Computed values

Within DFT-PBEsol, a (110) slab of Hf4CN3 (space group P4/mmm) (thickness t = 4.5 Å) is found to have a surface energy of 1.87 J/m².
A (100) slab of MgGa2Al2 (space group I4/mmm) (thickness t = 4.1 Å) was studied in DFT-HSE06 (remark: doubtful: it includes the strain energy of another functional's geometry), where its surface energy equals 0.82 J/m².